We ran HSE06 on oxygen vacancy (V_O) in a-In$_{2}$O$_{3}$ (model 4 (180 atoms/cell), Fermi level at E$_{C}$, reservoir ½O$_{2}$) (remark: a learned potential made the glass; not checked against measurements) and found that its ΔE$_{f}$ of the most stable configuration among the sites, q = +2 is 0.87 eV.
When H_i defect in amorphous In-Ga-Zn oxide, cation ratio In:Ga:Zn = 5:1:6 (model 7 (162 atoms/cell), Fermi level at E$_{C}$, reservoir ½H$_{2}$) is calculated with HISS (remark: a learned potential made the glass; not checked against measurements; includes a lasting rearrangement of the glass), the defect formation energy at the lowest-energy site (q = -1, OH beside two trapped electrons) is -0.71 eV.
When H interstitial in amorphous Ga-Zn-O (Ga:Zn = 5:1) (model 7 (174 atoms/cell), Fermi level at E$_{C}$, reservoir ½H$_{2}$) is calculated with HISS (remark: a learned potential made the glass; not checked against measurements), the ΔE$_{f}$ of the most stable configuration among the sites, q = +1 is 0.07 eV.
We ran DD-PBE0 on H interstitial in amorphous In-W-O (In:W = 5:1) (model 3 (165 atoms/cell), Fermi level at E$_{C}$, reservoir ½H$_{2}$) (remark: a learned potential made the glass; not checked against measurements) and found that its ΔE$_{f}$ of the most stable configuration among the sites, q = +1 is -0.39 eV, its formation energy at the most stable site in charge state -1 (hydride only at charge -1) is 0.03 eV and its defect formation energy at the lowest-energy site (q = -1, OH beside two trapped electrons) is -0.95 eV.
We ran DD-PBE0 on H interstitial in amorphous In-Mg-O (In:Mg = 5:1) (model 4 (145 atoms/cell), Fermi level at E$_{C}$, reservoir ½H$_{2}$) (remark: a learned potential made the glass; not checked against measurements; includes a lasting rearrangement of the glass) and found that its defect formation energy at the lowest-energy site (q = -1, OH beside two trapped electrons) is 0.07 eV.
We ran HSE06 (relaxed in HSE06) on H interstitial in amorphous In-Hf-O (In:Hf = 5:1) (model 3 (155 atoms/cell), Fermi level at E$_{C}$, reservoir ½H$_{2}$) (remark: a learned potential made the glass; not checked against measurements) and found that its ΔE$_{f}$ of the most stable configuration among the sites, q = +1 is -0.91 eV and its formation energy at the most stable site in charge state -1 (hydride only at charge -1) is 0.67 eV.
When H_i defect in amorphous In-Ga-Zn oxide, cation ratio In:Ga:Zn = 1:3:2 (model 6 (168 atoms/cell), Fermi level at E$_{C}$, reservoir ½H$_{2}$) is calculated with DD-PBE0 (remark: a learned potential made the glass; not checked against measurements), the formation energy at the most stable site in charge state -1 (hydride only at charge -1) is -0.05 eV.
We ran HSE06 (relaxed in HSE06) on H interstitial in amorphous In-Si-O (In:Si = 5:1) (model 5 (155 atoms/cell), Fermi level at E$_{C}$, reservoir ½H$_{2}$) (remark: a learned potential made the glass; not checked against measurements) and found that its ΔE$_{f}$ of the most stable configuration among the sites, q = +1 is -1.14 eV, its formation energy at the most stable site in charge state -1 (hydride only at charge -1) is 1.19 eV and its defect formation energy at the lowest-energy site (q = -1, OH beside two trapped electrons) is -0.08 eV.
When H interstitial in amorphous In-Sn-O (In:Sn = 9:1) (model 6 (153 atoms/cell), Fermi level at E$_{C}$, reservoir ½H$_{2}$) is calculated with r²SCAN (remark: a learned potential made the glass; not checked against measurements; the trap may ionise in a larger cell; includes a lasting rearrangement of the glass), the defect formation energy at the lowest-energy site (q = -1, OH beside two trapped electrons) is 0.47 eV.
We ran r²SCAN on H_i defect in amorphous In-Si-Zn oxide, cation ratio In:Si:Zn = 3:1:2 (model 6 (145 atoms/cell), Fermi level at E$_{C}$, reservoir ½H$_{2}$) (remark: a learned potential made the glass; not checked against measurements; includes a lasting rearrangement of the glass) and found that its defect formation energy at the lowest-energy site (q = -1, OH beside two trapped electrons) is 0.03 eV.